tetragonal InPt₂SbTi₂ (space group I4̄2d, tetragonal), +1.2% biaxial strain in the (001) plane by AK13 => calculated VBM–CBM gap 0.86 eV